DFT results

TiTa5W6 (space group Immm) by r²SCAN => Ti 3d orbital occupancy per atom 2.8, Ti 3d-band center vs. EF (occupied states) -1.42 eV, Ta 5d orbital occupancy per atom 4.0, Ta 5d-band center vs. EF (occupied states) -2.13 eV, W 5d orbital occupancy per atom 5.0, W 5d-band center vs. EF (occupied states) -1.98 eV
La8RhZn2 (space group C2/m) by r²SCAN => electric field gradient (EFG) Vzz at rhodium nuclei 2.53 ×10²¹ V/m², Rh quadrupolar asymmetry parameter ηQ 0.79, electric field gradient (EFG) Vzz at zinc nuclei -2.67 ×10²¹ V/m², Zn quadrupolar asymmetry parameter ηQ 0.30, absolute value of eQV_zz/h at the zinc nucleus 7.87 MHz, highest ν_NQR(Zn) 2.32 MHz